We ran DFT-r2SCAN on USbAs (P4/nmm, #129) and found that its magnetization M is 0.00 μ_B/atom.
We ran DFT-PBE on the VCr (110) surface (P4/nmm, #129) (without spin polarization) and found that its vacuum work function is 4.69 eV.
When InAlO3 (R3c) is calculated with DFT-r2SCAN, the volume is 10.2 Å³ per atom.
When CaZnOSe (P63mc) (face: (1 0 4)) is calculated with DFT-r2SCAN, the mean specific surface energy of the Wulff polyhedron is 0.66 J/m² and the flatness of the minimum-surface-energy crystal shape is 1.
We ran r2SCAN+rVV10 on RbBeAs (P63/mmc) and found that its volume is 24.1 Å³ per atom.
When Si: the Si(001) surface with 1 N, 3 P and 2 H added, and 3 Si removed, structure 87fc09 is calculated with our DFT code (PBEsol), the E − E_start is -0.28 eV.
We ran DFT-r2SCAN on Ba2LuIn3O8 (Pmc2_1, #26) and found that its ρ is 7.62 g cm⁻³, its E_compound − E_competing phases is 9 meV atom⁻¹ and its atomization energy per atom is 5.25 eV/atom.
When Mg/In co-doped cubic GaN (10^15 cm⁻³ Mg, 10^19 cm⁻³ In) annealed at 1020 °C after growth at 1020 °C, anion share 1 and a hydrogen pressure of 10^0 bar is calculated with HSE (33% exact exchange) (remark: hydrogen from H2 or its compound with the anion, whichever gives it the lower chemical potential), the acceptor level above the valence band maximum is 0.351 eV.
When cubic GaN doped with magnesium to a concentration of 10^16 cm⁻³ and annealed at 610 °C after growth at 850 °C, anion share 0.9 and a hydrogen pressure of 10^0 bar is calculated with VASP (PBEsol with hybrid band edges) (remark: hydrogen from H2 or its compound with the anion, whichever gives it the lower chemical potential), the acceptor level above the valence band maximum is 0.127 eV.
We ran HSE (33% exact exchange) defect energies in mass action on GaAs with 50% GaP, doped with 10^17.45 cm⁻³ Zn, grown at 550 °C with anion share 0.45 and 10^−1 bar of hydrogen, annealed at 550 °C and found that its decimal logarithm of the hole number density per cubic centimetre is 17.40 and its μ − μ_sat is -0.397 eV.
We ran DFT-r2SCAN on TiCoGa5 (P4/mmm, #123) and found that its magnetization M is 0.00 μ_B/atom.
We ran VASP (PBEsol) on Ge grown at 850 °C and doped with Ga to 10^20 cm⁻³ (remark: in holes, at the solubility limit) and found that its common logarithm of the doping limit per cubic centimetre is 20.93.
We ran r2SCAN+rVV10 on the cubic zirconium monoxide (111) surface (alternative termination) and found that its surface energy per unit area is 1.11 J/m².
When EuNiGe2 (Cmcm) is calculated with DFT-r2SCAN, the ρ is 7.89 g cm⁻³, the E_compound − E_competing phases is -36 meV atom⁻¹, the atomization energy per atom is 4.31 eV/atom and the electronic density of states at the Fermi level N(E_F) is 0.63 per eV per atom.
We ran DFT-PBE on CsPd2P2 (I4/mmm) and found that its formation energy is -0.48 eV/atom.
When La2ThO5 (R-3m, #166) (ion: O, by: vacancy, directions: 1) is calculated with r2SCAN (on a learned potential's structures, which DFT didn't relax again where its forces were small, with any size correction from that potential's own relaxations), the O vacancy migration barrier is 0.69 eV.